Q: What does DFT (PBEsol) give for rhombohedral Zn₅S₃Se₂ [R3m]?
A: The formation enthalpy is -0.74 eV per atom.

Task: estimate the DFT (PBEsol) result for orthorhombic SnPb₂Se₃ [Pmmm] (at p = 1.5 GPa).
Answer: largest Pb–ligand distance in the first coordination shell 3.199 angstrom and relative volume change -2.469 %

Q: What does DFT (PBEsol) give for trigonal AlGaInAs₃ [P3m1]?
A: The mean atomic volume is 24.6 A^3/atom.

Q: What does DFT (PBE) give for rhombohedral Zr₂CSi [R3̄m]?
A: The mean atomic volume is 16.3 A^3/atom.

Q: What does rev-vdW-DF2 give for cubic Pb₃La [Pm3̄m] (lattice parameters set to LaSn₃ values) (remark: doubtful: the k-mesh, or the interpolation on it, may be too coarse)?
A: The density of states within about 0.2 eV of the Fermi energy is 0.661 states/eV per atom and the average electron speed at the Fermi level is 5.275 10⁵ m/s.

Task: estimate the PET-MAD-S 1.6 (machine-learned potential) result for hexagonal Co₃Ti₃Ge₂Si [P6̄] (+2% biaxial strain parallel to (0001), zero out-of-plane strain).
Answer: elastic strain energy 11.53 meV/atom and average in-plane stress (tensile positive) 6.710 GPa

Task: estimate the optB88-vdW result for 2H delafossite AlCuO₂ (-4.5% [0001] uniaxial strain).
Answer: elastic strain energy 35.63 meV/atom and uniaxial stress (+ tensile, − compressive) -24.81 GPa

Q: What does DFT (PBEsol) give for orthorhombic TaPbO₃Se [Amm2] (lattice parameters set to PbRuO₃Se values)?
A: The average nearest-neighbor distance is 2.106 angstrom and the average distance from the Ta site to its 4 nearest neighbors is 1.936 angstrom.

Task: estimate the DFT (LDA) result for monoclinic Mo₃NbC₂N₂ [Pm] (-2.4% biaxial strain parallel to (010), zero out-of-plane strain).
Answer: density of states within about 0.2 eV of the Fermi energy 0.248 states/eV per atom, elastic strain energy 37.60 meV/atom and average in-plane stress (tensile positive) -25.76 GPa

Q: What does DFT (PBE) give for orthorhombic MgCaAsBr [Pmm2]?
A: The largest Ca–ligand distance in the first coordination shell is 2.933 angstrom.

Task: estimate the DFT (PBE) result for cubic Fe₄LaP₁₂ [Im3̄] (-0.8% [111] uniaxial strain).
Answer: density of states within about 0.4 eV of the Fermi energy 0.307 states/eV per atom, elastic strain energy 0.810 meV/atom and uniaxial stress (+ tensile, − compressive) -2.243 GPa

Q: What does HSE06@PBE give for hexagonal GaBNAs [P6̄m2] (+2% uniaxial deformation along [112̄0], cell otherwise fixed)?
A: The calculated band-gap energy is 1.06 eV.

Task: estimate the optB88-vdW result for B1 VC (at p = 10 GPa) (remark: without LO-TO splitting).
Answer: ω_max(Γ) 565 cm-1

Task: estimate the DFT (r2SCAN) result for MnFePtNi [Cmmm].
Answer: density of states within about 0.2 eV of the Fermi energy 0.484 states/eV per atom, degree of spin polarisation around E_F -13.01 % and largest local spin magnetic moment μ_spin 3.476 μ_B

Q: What does DFT (PBE) give for NiAs-type MoN [P63/mmc] (+3% uniaxial strain along [1-100])?
A: The density of states within about 0.2 eV of the Fermi energy is 0.490 states/eV per atom, the average electron speed at the Fermi level is 6.591 10⁵ m/s, the elastic strain energy is 11.99 meV/atom and the uniaxial stress (+ tensile, − compressive) is 13.07 GPa.

Q: What does DFT (PBEsol) give for monoclinic HfGe₂Si₃N₈ [Pm]?
A: The conduction-band effective mass is 0.41 m_0.

Task: estimate the DFT (PBE) result for hexagonal VTaN₂ [P6̄] (-0.75% [11̄00] uniaxial strain).
Answer: a-axis lattice constant 5.060 angstrom, lattice constant c 5.647 angstrom, density ρ 10.29 g cm⁻³, average nearest-neighbor distance 2.014 angstrom, d_min(V–first shell) 1.923 angstrom and largest V–ligand distance in the first coordination shell 2.092 angstrom

Q: What does PET-OMAD-S (machine-learned potential) give for tetragonal Pd₄Se [P4̄2₁c] ((001)-plane biaxial strain: -0.5%)?
A: The mean atomic volume is 15.3 A^3/atom.

Experimentally, MnB2 (P6/mmm) has an ordered moment of 2.6 μB (for Mn, 77 K).
Q: What does DFT (LDA) give for hexagonal MnB₂ [P6/mmm]?
A: The density of states within about 0.4 eV of the Fermi energy is 0.304 states/eV per atom and the largest local spin magnetic moment μ_spin is 1.962 μ_B.

Task: estimate the DFT (PBEsol) result for orthorhombic GaAlAs₂ [Pmc2₁].
Answer: density ρ 4.451 g cm⁻³ and average nearest-neighbor distance 2.457 angstrom

Q: What does DFT (PBE) give for a two-dimensional crystal of TiHfSe₂Te₂ (-2% equibiaxial in-plane strain) (remark: doubtful)?
A: The vacuum work function is 4.93 eV.

Q: What does DFT (PBEsol) give for tetragonal TiCdCu₂S₄ [I4̄2m] ((110)-plane biaxial strain: -2.25%)?
A: The elastic strain energy is 6.608 meV/atom and the average in-plane stress (tensile positive) is -2.409 GPa.

Task: estimate the DFT (PBEsol) result for orthorhombic VTiGe₂Si₂ [F222].
Answer: formation enthalpy -0.48 eV per atom

Task: estimate the DFT (r2SCAN) result for monoclinic NiRu₂HfSi₄ [Pm] (+1% uniaxial deformation along [001], cell otherwise fixed).
Answer: average nearest-neighbor distance 2.365 angstrom, d_min(Ru–first shell) 2.440 angstrom and largest Ru–ligand distance in the first coordination shell 3.074 angstrom